Simulation summary

DFT-HSE06 gives S substituting for P in CdSnPAs (P1) (1 in 10) (remark: doubtful: it includes the strain energy of another functional's geometry) a ΔE_sub of 0.05 eV.
PET-MAD-S 1.6 (machine-learned potential) predicts that Al substituting for In (site 2 of 4) in In4NAs3 (P21) (1 in 16) has a ΔE_sub of -0.56 eV.
DFT-PBEsol gives a Br atom occupying an O lattice site (Br_O) in LiNbO3-type MgTiO3 (1 out of 24) a ΔE_sub of 5.77 eV.
DFT-PBEsol gives an Ag atom occupying an Au lattice site (Ag_Au) (next to 6 Al and 3 Sc) in ScAuAl (No. 190) (1 out of 12) (remark: doubtful) a ΔE_sub of 1.13 eV.
r²SCAN+SOC predicts that a Pb atom occupying an Al lattice site (Pb_Al) (site 4 of 4) in MnAl5 (No. 11) (1 out of 30) (remark: doubtful: it includes the strain energy of another functional's geometry) has a ΔE_sub of 1.32 eV.
vdW-DF-cx gives a Sb atom occupying a Se lattice site (Sb_Se) (site 2 of 10) in a sheet of ordered Hf0.6Zr0.2Ti0.2Se2 (1 out of 20) (remark: doubtful: it includes the strain energy of another functional's geometry) a ΔE_sub of 2.47 eV.
DFT (LDA) gives an I atom occupying a Te lattice site (I_Te) in ordered WS0.25Se1.5Te0.25 (No. 156) (1 out of 4) (remark: doubtful: it includes the strain energy of another functional's geometry) a ΔE_sub of 0.76 eV.
DFT-PBEsol predicts that an In atom occupying a Ge lattice site (In_Ge) (site 1 of 6) in ordered Ge0.75Si0.25 (No. 160) (1 out of 24) has a ΔE_sub of 0.83 eV.
DFT-HSE06 gives a Zr atom occupying a Sc lattice site (Zr_Sc) (10-fold site) in Sc2RuZn4 (No. 129) (1 out of 8) a ΔE_sub of 0.32 eV.
DFT-PBEsol gives a Mo atom occupying a Si lattice site (Mo_Si) in A15 Nb3Si (No. 223) (1 out of 8) a ΔE_sub of 1.09 eV.
DFT-r2SCAN gives Cd substituting for Zn in Cu2ZnSiSe4 (Pmn21) (1 in 4) a ΔE_sub of 0.17 eV.
DFT-PBEsol predicts that a Rh atom occupying a Zn lattice site (Rh_Zn) in InGaZnO4 (No. 160) (1 out of 7) has a ΔE_sub of 4.09 eV.
PET-OMat-S (machine-learned potential) gives a Ga atom occupying a Si lattice site (Ga_Si) (next to 3 Fe) in Zr3FeSi3 (No. 12) (1 out of 18) a ΔE_sub of 1.21 eV.
DFT-HSE06 predicts that a Sb atom occupying a Bi lattice site (Sb_Bi) (8-fold site) in CuHf2Bi3 (No. 115) (1 out of 12) has a ΔE_sub of -0.65 eV.
DFT-HSE06 gives a Bi atom occupying a Te lattice site (Bi_Te) in Ga2Se2Te (No. 109) (1 out of 6) a ΔE_sub of 1.30 eV.
DFT-r2SCAN predicts that a Cd atom occupying a Ga lattice site (Cd_Ga) in ordered Ga0.4Al0.6N (No. 44) (1 out of 10) has a ΔE_sub of 4.16 eV.
DFT-r2SCAN predicts that a Fe atom occupying a Si lattice site (Fe_Si) in chalcopyrite MgSiAs2 (No. 122) (1 out of 8) has a ΔE_sub of 1.69 eV.
DFT-r2SCAN predicts that a Hf atom occupying a Ti lattice site (Hf_Ti) (6-fold site) in LiScTi2O6 (No. 146) (1 out of 8) has a ΔE_sub of -1.05 eV.
DFT-PBEsol predicts that a Zn atom occupying an As lattice site (Zn_As) in Zr5Pb3As (No. 193) (1 out of 4) has a ΔE_sub of 1.42 eV.
DFT-PBEsol gives an In atom occupying a Bi lattice site (In_Bi) (11-fold site) in a sheet of CuBi (1 out of 16) a ΔE_sub of 0.14 eV.
DFT-HSE06 gives an Ir atom occupying a Pt lattice site (Ir_Pt) in PtAl5 (No. 140) (1 out of 4) (remark: doubtful: it includes the strain energy of another functional's geometry) a ΔE_sub of -0.34 eV.
PET-OMat-S (machine-learned potential) gives Pb substituting for Ga (site 1 of 5) in In3Ga5P2As6 (P1) (1 in 10) a ΔE_sub of 1.20 eV.
SevenNet-l3i5 (machine-learned potential) gives a Pt atom occupying a Rh lattice site (Pt_Rh) in RhCoNiAl3 (No. 99) (1 out of 4) a ΔE_sub of 0.09 eV.
DFT-r2SCAN predicts that a Se atom occupying a S lattice site (Se_S) in Ti5As2S (No. 55) (1 out of 4) has a ΔE_sub of 1.19 eV.